crystal & case & theory & remark & reaction enthalpy at 298 K [eV] \\
\hline
reaction Ir(Me-amd)(CO)2(g) + 1/2 O3(g) → Ir(s) + CH3NC(CH3)NCH2(g) + 2 CO(g) + 1/2 O2(g) + 1/2 H2O(g) & Me-amd: N,N'-dimethylacetamidinate & CCSD(T) with measured sublimation enthalpies & - & -0.01 \\
reaction Nb(CH3)3Cl2(g) + 37/4 SiH2Cl2(g) → NbSi2(s) + 17/4 SiCl4(g) + 3 SiH3CH3(g) + 3 H2(g) + 7/2 HCl(g) & - & ωB97M-V with measured sublimation enthalpies and rev-vdW-DF2's formation energy of the solid & this method missed its lab check & -2.22 \\
reaction Co(tmeda)Cl2(g) + 3 SiH2Cl2(g) → CoSi2(s) + tmeda(g) + SiCl2(g) + 6 HCl(g) & tmeda: tetramethylethylenediamine & ωB97M(2) with measured sublimation enthalpies and rev-vdW-DF2's formation energy of the solid & the same calculation in ωB97M-V missed its lab check & 4.43 \\
the reaction 31 NiCp2(g) + 12 SiCl4(g) + 55 H2(g) → Ni31Si12(s) + 62 CpH(g) + 48 HCl(g) & - & ωB97M-V with measured sublimation enthalpies and rev-vdW-DF2's formation energy of the solid & this method missed its lab check & -8.33 \\
reaction 1/2 [RhCl(PF3)2]2(g) + 1/3 NH3(g) → Rh(s) + 2 PF3(g) + 1/6 N2(g) + HCl(g) & - & ωB97M-V with measured sublimation enthalpies & this method missed its lab check & 0.76 \\
2 PtF6 (g) + 4 SiH3Cl (g) → Pt2Si (s) + 3 SiF4 (g) + 4 H2 (g) + 4 HCl (g) & - & ωB97M-V with measured sublimation enthalpies and rev-vdW-DF2's formation energy of the solid & this method missed its lab check & -37.81 \\
reaction RuCl2(CO)3(g) + O3(g) → Ru(s) + 3 CO2(g) + Cl2(g) & - & ωB97M(2) with measured sublimation enthalpies & the same calculation in ωB97M-V missed its lab check & -7.28 \\
the reaction [NiCl2]2(g) + 4 Si2Cl6(g) → Ni2Si(s) + 7 SiCl4(g) & - & ωB97M(2) with measured sublimation enthalpies and rev-vdW-DF2's formation energy of the solid & the same calculation in ωB97M-V missed its lab check & -6.22 \\
reaction MoOCl4(g) + 11/4 SiH3CH3(g) → MoSi2(s) + 3/4 SiCl4(g) + CO(g) + 17/4 H2(g) + 7/4 CH4(g) + HCl(g) & - & ωB97M(2) with measured sublimation enthalpies and rev-vdW-DF2's formation energy of the solid & the same calculation in ωB97M-V missed its lab check & -2.90 \\
reaction 3 Rh(C2H4)2Cp(g) + 8 SiH2I2(g) → Rh3Si4(s) + 3 CpH(g) + 4 SiI4(g) + 6 C2H4(g) + 13/2 H2(g) & - & ωB97M-V with measured sublimation enthalpies and rev-vdW-DF2's formation energy of the solid & this method missed its lab check & -6.04 \\
reaction 2 MoOCl3(g) + 2 SiH4(g) → Mo(s) + MoO2Cl2(g) + 2 SiCl2(g) + 4 H2(g) & - & CCSD(T) with measured sublimation enthalpies & - & -0.79 \\
reaction Sc(acac)3(g) + 6 Al(CH3CH(CH2)CH3)3(g) → Al3Sc(s) + 3 Al(CH3CH(CH2)CH3)2(acac)(g) + 6 CH3CH(CH3)CH3(g) + 6 CH3C(CH2)CH3(g) & acac: acetylacetonate & ωB97M(2) with measured sublimation enthalpies and rev-vdW-DF2's formation energy of the solid & the same calculation in ωB97M-V missed its lab check & -1.57 \\